First-principles data

the aqueous half-reaction [MoCl3(OH)(H2O)2] + e⁻ ⇌ [MoCl3(OH)(H2O)2]⁻ by ωB97M-V/C-PCM//B3LYP-D4 with no outer waters and a literature proton hydration energy (remark: the same calculation in ωB97M-V/SMD missed its lab check) -> standard reduction potential vs SHE 0.41 V
aqueous half-reaction [Ru(OH)4(H2O)2] + H⁺ + e⁻ ⇌ [Ru(OH)3(H2O)3] by ωB97M-V/C-PCM//B3LYP-D4 with no outer waters (remark: the same calculation in ωB97M-V/SMD missed its lab check) -> standard reduction potential vs SHE 0.68 V
aqueous half-reaction [MoO3F(H2O)]⁻ + H2O + e⁻ ⇌ [MoOF(OH)4]²⁻ by r2SCAN-D4/SMD//B3LYP-D4 with no outer waters and a literature proton hydration energy (remark: the same calculation in ωB97M-V/SMD missed its lab check; the method's mean absolute error on like measurements is 0.26 V) -> standard reduction potential vs SHE -1.35 V
aqueous half-reaction [MoF2(OH)3(H2O)]⁻ + H⁺ + e⁻ ⇌ [MoF2(OH)2(H2O)2]⁻ by ωB97M-V/SMD//B3LYP-D4 with no outer waters (remark: this method missed its lab check; the method's mean absolute error on like measurements is 0.49 V) -> standard reduction potential vs SHE -0.45 V